Q: What does HSE give for a 2D sheet of manganese(II) fluoride?
A: The computed VBM–CBM gap is 4.90 eV.

Q: What does r²SCAN give for Fe2PtPd (P4/mmm) (FM ordering)?
A: The electronic DOS in a window of about ±0.4 eV centered on the Fermi energy is 0.607 states/eV per atom, the spin polarization near EF is -60.20 % and the largest on-site spin moment is 3.404 μB.